First-principles data

Compound	Case	Theory	Remark	Result
unsupported 2-cation-layer (001) slab cleaved from ferroelectric o-HfO2 (Pca21)	polar axis c, in-plane lattice relaxed, with areas as cut, bare, faces named by its polarization as cut	LDA on r²SCAN+rVV10 geometries	not checked against measurements; the film left that phase as it relaxed, and what it became depends on the search	excess energy per surface area (mean of both faces, relative to the crystal) 1.023 J/m²; energy relative to the bulk monoclinic (P21/c) phase 885.1 meV per cation; vacuum level at the polarization's positive face minus that at its negative face 0.00 eV
unsupported 8-cation-layer (101) slab cleaved from ferroelectric o-Hf0.5Zr0.5O2 (Pca21)	polar axis c, Hf and Zr in alternate planes, 1×2 cell, with 3 × (OH⁻ added on the positive face and H⁺ added on the negative face) per 74 Å² cell	LDA on r²SCAN+rVV10 geometries	not checked against measurements; includes the effect of the field from its faces' net charge	excess energy per surface area (mean of both faces, relative to the crystal and free H2O at 0 K) 1.193 J/m²; energy relative to the bulk monoclinic (P21/c) phase and free H2O at 0 K 385.9 meV per cation; energy change from the bare film (per pair of charges put on the faces, taking up H2O, negative if favorable) -2.642 eV